First-principles data

Task: estimate the r²SCAN result for Bi2TcO5 in C2/c.
Answer: net moment 0.00 μB per atom

Q: What does r²SCAN give for GaNa<sub>3</sub>P<sub>2</sub> in Ibam?
A: The density is 2.46 g/cm³, the energy above competing phases is -2 meV/atom and the cohesive energy is 2.68 eV/atom.